According to PBEsol, Pb5SSe2Te2 [C2/m] (remark: doubtful: it relaxed to a cell whose proportions differ from the given one's by over 8%) has a frequency of the lowest Γ-point optical mode (negative values denote imaginary frequencies) of 29.17 1/cm.

At the PBEsol level, hexagonal Sc₆IrAs₂ [P6̄2m] shows a frequency of the lowest Γ-point optical mode (negative values denote imaginary frequencies) of 51.97 1/cm.

At the MACE-MPA-0 (machine-learned potential) level, orthorhombic Zr₂VN₃ [Immm] shows a frequency of the lowest Γ-point optical mode (negative values denote imaginary frequencies) of 92.53 1/cm.

At the PBEsol level, tetragonal Ti₂Ni₂CuAl₅ [P4/mbm] shows a frequency of the lowest Γ-point optical mode (negative values denote imaginary frequencies) of 87.13 1/cm.

At the PET-OMAD-S (machine-learned potential) level, monoclinic Zr₄PtZn [C2/m] shows a frequency of the lowest Γ-point optical mode (negative values denote imaginary frequencies) of 27.29 1/cm.

According to SevenNet-0 (machine-learned potential), tetragonal BaCo₆As₄ [I4/mmm] has a frequency of the lowest Γ-point optical mode (negative values denote imaginary frequencies) of 56.75 1/cm.

At the MEAM (force field) level, monoclinic Ti₃Pd₇ [C2/m] shows a frequency of the lowest Γ-point optical mode (negative values denote imaginary frequencies) of 80.37 1/cm.

At the PBEsol level, monoclinic MgCd₄Se₂Te₃ [Cm] shows a frequency of the lowest Γ-point optical mode (negative values denote imaginary frequencies) of 32.85 1/cm.

At the MEAM (force field) level, hexagonal Mn₂Fe₅Co [P6̄m2] shows a frequency of the lowest Γ-point optical mode (negative values denote imaginary frequencies) of 40.09 1/cm.

At the PET-OMat-S (machine-learned potential) level, Mn3N2 [R-3c] shows a frequency of the lowest Γ-point optical mode (negative values denote imaginary frequencies) of 154.3 1/cm.

According to PET-OMat-S (machine-learned potential), hexagonal La₆RhSn₂ [P6̄2m] (remark: doubtful: it relaxed to a cell whose proportions differ from the given one's by over 8%) has a frequency of the lowest Γ-point optical mode (negative values denote imaginary frequencies) of 39.79 1/cm.

According to PBEsol, tetragonal SrIrCoB₂ [I4̄m2] has a frequency of the lowest Γ-point optical mode (negative values denote imaginary frequencies) of 105.6 1/cm.

At the MACE-MPA-0 (machine-learned potential) level, rhombohedral HgZn₂S₂Se [R3m] shows a frequency of the lowest Γ-point optical mode (negative values denote imaginary frequencies) of 33.92 1/cm.

According to PET-OMat-S (machine-learned potential), monoclinic PtCuZn₃ [C2/c] has a frequency of the lowest Γ-point optical mode (negative values denote imaginary frequencies) of 50.18 1/cm.

At the PBEsol level, tetragonal RbKMgH₄ [I4mm] shows a frequency of the lowest Γ-point optical mode (negative values denote imaginary frequencies) of 94.59 1/cm.

At the PBEsol level, orthorhombic La₅RuSn₂ [Pbam] shows a frequency of the lowest Γ-point optical mode (negative values denote imaginary frequencies) of 30.03 1/cm.

According to rVV10, monoclinic PbGe₂Br₆ [C2/m] has a frequency of the lowest Γ-point optical mode (negative values denote imaginary frequencies) of 15.44 1/cm.

According to PBEsol, rhombohedral BaAu₂Sn [R3̄m] has a frequency of the lowest Γ-point optical mode (negative values denote imaginary frequencies) of 56.30 1/cm.

At the PBEsol level, tetragonal MnFe₅Ni₄ [P4mm] shows a frequency of the lowest Γ-point optical mode (negative values denote imaginary frequencies) of 62.06 1/cm.

At the PBEsol level, orthorhombic MgZr₃Pt₂PdAl₂ [Amm2] shows a frequency of the lowest Γ-point optical mode (negative values denote imaginary frequencies) of 98.63 1/cm.

At the PBEsol level, tetragonal Mg₂La₃Ag [P4/mmm] shows a frequency of the lowest Γ-point optical mode (negative values denote imaginary frequencies) of 57.31 1/cm.

According to MACE-MPA-0 (machine-learned potential), tetragonal Ti₂ZnSn [I4/mmm] has a frequency of the lowest Γ-point optical mode (negative values denote imaginary frequencies) of 150.5 1/cm.

According to PET-MAD-S 1.6 (machine-learned potential), tetragonal VWSi₄ [P4/mmm] has a frequency of the lowest Γ-point optical mode (negative values denote imaginary frequencies) of 196.1 1/cm.

At the MACE-MPA-0 (machine-learned potential) level, tetragonal ThCuAsO [P4/nmm] shows a frequency of the lowest Γ-point optical mode (negative values denote imaginary frequencies) of 73.81 1/cm.